Computed values

α-cristobalite SiO2(101) with 4.9 single silanols per nm², band of the Si-O stretch of OH bonded to Si (mixed with the motion of the slab's own bonds; the higher in wavenumber of 2 such; one mode per cell) at the reacting site before the step Al-O-H* + HfCl4 → Al-O-HfCl3* + HCl (earlier: AlMe3 monomer binds at O-H and loses Me as CH4, then H2O replaces the grafted group's Me with OH, releasing CH4 (twice)), 1.6 nm² cell | GGA-PBEsol (remark: not checked against measurements; rough, from few k-points) | infrared intensity (per cell, summed over both in-plane directions) 66 km/mol
Si(111), with one OH on each top Si atom, band of the Si-O stretch of O bonded to Mo and Si (mixed with the Mo-O stretch of O bonded to Mo and Si; motion of the slab's own bonds; one mode per cell) at the reacting site after the step O-H* + MoO2Cl2 → O-MoO2Cl* + HCl, 1.2 nm² cell | r2SCAN+rVV10 (remark: not checked against measurements; an idealized termination; the product may have lower forms) | infrared intensity (per cell, field normal to the surface) 1.5 km/mol